BaSnZr₂O₆ (I4̄2m) by MACE-MPA-0 (machine-learned potential) (remark: without LO-TO splitting) → highest optical phonon frequency at Γ 744 1/cm